Simulation summary

We ran DFT-r2SCAN on Ag2 Au1 Y3 [P4/mmm, tetragonal] and found that its 450 nm reflectance is 30 %, its 550 nm reflectance is 39 %, its 633 nm reflectance is 53 % and its 650 nm reflectance is 56 %.

We ran r2SCAN+rVV10 on Bi1 In1 Se1 [Pnma, orthorhombic] and found that its mean Bader effective charge QB of Bi is 0.03 e, its mean Bader effective charge QB of In is 0.83 e and its mean Bader effective charge QB of Se is -0.86 e.

We ran DFT-r2SCAN on GdPd2O4 [I41/a] and found that its normalized volume derivative of the magnetic moment, (V/M)(dM/dV) is 0.02 and its bulk modulus of elasticity is 169 GPa.

We ran r2SCAN+rVV10 on Rb4BiPu3Se8 [R-3m] and found that its 5f orbital population per Pu atom (occupied states) is 5.3, its centre of gravity of the occupied Pu 5f states with respect to the top of the valence band is -0.59 eV, its 4p orbital population per Se atom (occupied states) is 4.7 and its centre of gravity of the occupied Se 4p states with respect to the top of the valence band is -2.34 eV.

We ran DFT-r2SCAN on Au4 Ir3 La8 Rh1 [R-3m, rhombohedral] and found that its formation enthalpy is -0.85 eV/atom.

When HoY2Ag3S6 [C2/m] is calculated with r2SCAN+rVV10, the n-type DOS effective mass is 2.9 m0, the effective density of states in the conduction band at 300 K is 1.2e+20 cm^-3, the energy difference between the first and second conduction bands is 0.05 eV, the mh* is 0.65 m0, the valence-band density-of-states effective mass is 4.4 m0 and the effective valence band density of states (300 K) is 2.3e+20 cm^-3.

We ran DFT-r2SCAN on In4 Pb1 Sr3 [Cmcm, orthorhombic] and found that its ρλ along the worst axis is 137 ×10⁻¹⁶ Ω m².

When F3 O1 Tc1 [P212121, orthorhombic] is calculated with DFT-r2SCAN, the largest magnetic moment from the spin density integrated over an atomic sphere is 1.00 μB and the total energy of the lowest non-AM ordering minus that of the lowest AM ordering is -122 meV per magnetic atom.

When As4 Pd4 Ti3 [I-42m, tetragonal] is calculated with DFT-r2SCAN, the n-type DOS effective mass is 0.91 m0, the effective density of states in the conduction band at 300 K is 2.2e+19 cm^-3, the energy difference between the first and second conduction bands is 0.04 eV, the mh* is 0.96 m0, the valence-band density-of-states effective mass is 2.5 m0 and the effective valence band density of states (300 K) is 9.7e+19 cm^-3.

We ran DFT-r2SCAN on Ga7 La2 Mg1 [P-4m2, tetragonal] and found that its bulk modulus is 70 GPa.

We ran DFT-r2SCAN on Fe2 Pt1 Ta1 [I-4m2, tetragonal] and found that its formation enthalpy is -0.29 eV/atom.

When Br6 Li1 Np1 Rb1 [P-31c, trigonal] is calculated with r2SCAN+U, the 4p orbital population per Rb atom (occupied states) is 6.0, the centre of gravity of the occupied Rb 4p states with respect to the top of the valence band is -9.11 eV, the 6d orbital population per Np atom (occupied states) is 2.2, the 5f orbital population per Np atom (occupied states) is 3.8, the centre of gravity of the occupied Np 5f states with respect to the top of the valence band is -0.85 eV and the 4p orbital population per Br atom (occupied states) is 5.4.